Calculated properties

single antimony adatom on the (111) surface of TiN with a full monolayer of fluorine where the next nitrogen layer would be, without surface reaction by r2SCAN+rVV10 (remark: this method missed its lab check; rests on an intact structure that is metastable against reacting with the surface; an idealized termination) => E$_{bind}$ vs. free atom (> 0 if bound) 0.15 eV